DFT (LDA) run on Mo6CoRh [Pm-3] (remark: doubtful: it includes the strain energy of another functional's geometry) finished: E_mix (ref. Mo₃Rh and Mo₃Co, both Pm-3n) = 8.016 meV per atom